Computed values

1. Ba2AuSb (space group Fm-3m): HSE06 unit-cell edge length a 8.276 Å, theoretical density 6.953 g/cc, mean NN distance 3.584 Å
2. Ga3AlPAs3 (space group Pmm2), (001) in-plane biaxial strain of +3%: r2SCAN unit-cell edge length a 4.093 Å, b-axis length 4.094 Å, length of lattice vector c 10.92 Å, theoretical density 4.466 g/cc, mean NN distance 2.452 Å, distance from gallium to the closest atom in its first coordination shell 2.427 Å
3. Ta2MoSe4Te2 (space group P3m1), ε_[11-20] = -2.4%, uniaxial: rVV10 unit-cell edge length a 3.521 Å, length of lattice vector c 20.76 Å, theoretical density 7.790 g/cc, mean NN distance 2.666 Å, distance from tantalum to the closest atom in its first coordination shell 2.626 Å, longest Ta–neighbour distance in the first coordination sphere 2.650 Å
4. ZrAuIn (space group P63/mmc): r2SCAN unit-cell edge length a 4.816 Å, length of lattice vector c 6.108 Å, theoretical density 10.91 g/cc, mean NN distance 2.872 Å
5. ZrGeO4 (space group Cmmm), +0.8% biaxial strain in the (010) plane: HSE06 unit-cell edge length a 6.557 Å, b-axis length 6.654 Å, length of lattice vector c 3.084 Å, theoretical density 5.625 g/cc, mean NN distance 1.947 Å, distance from germanium to the closest atom in its first coordination shell 1.896 Å
6. 2H-tantalum(IV) sulfide, (0001) in-plane biaxial strain of -1.5%: r2SCAN+D3(BJ) unit-cell edge length a 3.270 Å, length of lattice vector c 12.15 Å, theoretical density 7.236 g/cc, mean NN distance 2.453 Å, distance from tantalum to the closest atom in its first coordination shell 2.453 Å, longest Ta–neighbour distance in the first coordination sphere 2.453 Å; vs experiment: unstrained TaS2 (2H, P63/mmc): a = 3.34 Å; unstrained TaS2 (hexagonal, P63/mmc): density 6.86 g/cm³
7. copper zinc tin sulfide (space group P-42m), (001) in-plane biaxial strain of -1.2%: r2SCAN unit-cell edge length a 5.341 Å, length of lattice vector c 5.504 Å, theoretical density 4.648 g/cc, mean NN distance 2.314 Å, distance from tin to the closest atom in its first coordination shell 2.435 Å, longest Sn–neighbour distance in the first coordination sphere 2.435 Å; vs experiment: unstrained Cu2ZnSnS4 (tetragonal, I-4): density 4.49 g/cm³ (directly measured density)
8. Al4S4TeSe (space group Cm), (100) in-plane biaxial strain of -1.5%: r2SCAN+D3(BJ) unit-cell edge length a 20.90 Å, b-axis length 3.560 Å, length of lattice vector c 5.977 Å, theoretical density 3.313 g/cc, mean NN distance 2.302 Å, distance from sulfur to the closest atom in its first coordination shell 2.203 Å
9. AuIrS2 (space group R-3m), ε_[0001] = -2%, uniaxial: HSE06 unit-cell edge length a 3.618 Å, length of lattice vector c 20.26 Å, theoretical density 9.832 g/cc, mean NN distance 2.294 Å, distance from gold to the closest atom in its first coordination shell 2.272 Å, longest Au–neighbour distance in the first coordination sphere 2.272 Å
10. Sc2ZnC (space group P63/mmc): r2SCAN unit-cell edge length a 3.289 Å, length of lattice vector c 14.77 Å, theoretical density 4.016 g/cc, mean NN distance 2.477 Å
11. Zr2SiAsTe2 (space group P-4m2), (001) in-plane biaxial strain of +0.75%: r2SCAN+D3(BJ) unit-cell edge length a 3.756 Å, length of lattice vector c 9.877 Å, theoretical density 6.444 g/cc, mean NN distance 2.809 Å, distance from zirconium to the closest atom in its first coordination shell 2.791 Å, longest Zr–neighbour distance in the first coordination sphere 2.979 Å
12. HgZn2S2Se (space group Imm2): HSE06 unit-cell edge length a 3.979 Å, b-axis length 12.07 Å, length of lattice vector c 5.686 Å, theoretical density 5.768 g/cc, mean NN distance 2.404 Å, mean Hg–neighbor distance (4 nearest neighbors) 2.600 Å